Simulation summary

gaseous MgF, name: magnesium monofluoride
functional: binary-encounter-Bethe (BEB) theory on Hartree-Fock orbitals with an ωB97M-V threshold
remark: not checked against measurements
total ionization cross section at an incident electron energy of 8 eV: 0.0469 Å²
total ionization cross section at an incident electron energy of 10 eV: 0.544 Å²
total ionization cross section at an incident electron energy of 12 eV: 0.961 Å²
total ionization cross section at an incident electron energy of 15 eV: 1.43 Å²
total ionization cross section at an incident electron energy of 20 eV: 2.26 Å²
total ionization cross section at an incident electron energy of 30 eV: 3.19 Å²

(100) crystal plane of beta-phase ZrF4, as a surface, top Zr atom (originally bonded to 6 F) carrying 4 HCOO (the surface has 4 F fewer), cell area 1.54 nm²
functional: r²SCAN+rVV10
remark: a state may be metastable
Bader charge of the Zr atom: 2.90 e
Q_Bader(ligands, total): -2.64 e
outward atomic displacement of Zr: 0.13 Å
shortest bond distance from the Zr atom to the surface: 2.09 Å
residual coordination number of the Zr atom to the surface: 5